C2H5 + O → CH3CH + OH reaction with all species adsorbed on Rh(111) by optB88-vdW//rev-vdW-DF2 (remark: not checked against measurements) -> reaction energy (each species adsorbed separately) 0.07 eV
pristine W(110), reaction Ta(NMe2)5 → Ta(NMe2)4* + NMe2* (Ta(NMe2)5 = pentakis(dimethylamido)tantalum) at a full inhibitor layer of aniline (bound by aniline → C6H6N* + ½ H2; 2.0 per nm²), 1.48 nm² cell by rev-vdW-DF2//r2SCAN+rVV10 (remark: not checked against measurements; a product has no bond to the surface, and might desorb) -> reaction energy (from the separated reactants to the adsorbed products) -0.55 eV
P2O5-SiO2 glass with an atomic ratio Si:P of 8:1 (model composition Si32P4O74), reaction P-O + H2 → P-H + H-O of one molecule with one P-O bond, at one 1.58 Å bond picked for a low product, with the attacked P bonded to 4 O, and the leaving O to 1 P and 1 Si at an angle of 147° to the bond by r2SCAN on r2SCAN+rVV10 geometries (remark: the same calculation in r2SCAN+rVV10 missed its lab check on reaction energies; the glass is a bond-switching model) -> reaction energy (from the free gas and the empty glass, negative if favourable) -0.06 eV
CH3CO + O → CH2CO + OH reaction with all species adsorbed on Ir(211) by optB88-vdW//rev-vdW-DF2 (remark: not checked against measurements) -> reaction energy (each species adsorbed separately) 0.37 eV
cleavage of hydrogen from surface-bound SiH2I2, with SiHI2 and H both staying adsorbed, on NbSi2(10-12) terminated by silicon by r2SCAN+rVV10//rev-vdW-DF2 (remark: not checked against measurements; an adsorbate has partly split) -> reaction energy (each species adsorbed separately) -0.16 eV
hydroxylated α-cristobalite SiO2(101) with 4.9 single silanols per nm², reaction O-H* + BCl3 → O-BCl2* + HCl (first ligand exchange), 1.63 nm² cell by r2SCAN+rVV10 (remark: not checked against measurements; other bonds change too) -> reaction energy (from the separated reactants to the separated products) -0.62 eV, reaction energy (from the separated reactants to the adsorbed products, before desorption) -1.07 eV, desorption energy of the gaseous product 0.45 eV
TiHI3* dissociation to TiI3* + H* on the (110) face of the γ phase of TiAl, Al-terminated by optB88-vdW//rev-vdW-DF2 (remark: this method puts whole depositions too far uphill) -> reaction energy (each species adsorbed separately) -0.05 eV
*SiCl2(CH3)2 → *SiCl(CH3)2 + *Cl over Cu(111) by rev-vdW-DF2 (remark: not checked against measurements) -> reaction energy (each species adsorbed separately) -0.33 eV